{"formula": "Cs2RuBr5Cl", "sg": "I4mm, #107", "xc": "r²SCAN+rVV10", "total magnetic moment per atom [Bohr magnetons per atom]": 0.00}
{"formula": "Y3Co2Ga3", "sg": "Cmcm", "xc": "DFT (r2SCAN)", "total magnetic moment per atom [Bohr magnetons per atom]": 0.00}
{"formula": "TlFeTiS3", "sg": "P-1, #2", "xc": "DFT (r2SCAN)", "total magnetic moment per atom [Bohr magnetons per atom]": 0.00}
{"formula": "RuO2F", "sg": "Pnna, #52", "xc": "DFT (r2SCAN)", "total magnetic moment per atom [Bohr magnetons per atom]": 0.00}
{"formula": "Ti2VIr3", "sg": "Pmmm, #47", "xc": "DFT (r2SCAN)", "total magnetic moment per atom [Bohr magnetons per atom]": 0.13}
{"formula": "CdI2-type TiCl2", "sg": "P-3m1", "xc": "r²SCAN+U+rVV10", "total magnetic moment per atom [Bohr magnetons per atom]": 0.00}
{"formula": "Rb2KNp2O7", "sg": "P-1, #2", "xc": "r²SCAN+U", "total magnetic moment per atom [Bohr magnetons per atom]": 0.00}
{"formula": "CoPd6Zn", "sg": "P4/mmm, #123", "xc": "DFT (r2SCAN)", "total magnetic moment per atom [Bohr magnetons per atom]": 0.43}